Computed values

According to rSCAN, SrAl2ZrO6 in P4/mmm has an orientationally averaged effective hole mass (harmonic average) of 0.811 m₀.
At the PW91 level, InB2N3 in P3m1 shows a calculated Eg of 0.00 eV.